the gas-phase abstraction InCl3 + SiH3 → InCl2 + SiH3Cl; ωB97X-D3(BJ); reaction entropy ΔS_r (298 K, 1 bar): 9.2 J/(mol K); zero-point vibrational energy contribution to the heat of reaction: 9.4 kJ mol⁻¹